DFT results

Calculations on the etch step (*Si)GeH3 + HCl(g) → *SiH + GeH3Cl(g) (HCl breaking the last Ge-Si back bond) on H-terminated Si(111) with one H per top-layer Si atom (surface unit cell of 1.15 nm²) with ωB97M-V//r2SCAN+rVV10 with a CCSD(T) cluster correction (remark: not checked against measurements) yield a pre-reaction adsorption energy, negative for a bound state of -0.15 eV, an energy change of reaction, separated reactants to products after desorption of -0.14 eV, a reaction energy from the separated reactants to the adsorbed products, before desorption of -0.31 eV and a product desorption energy of 0.17 eV.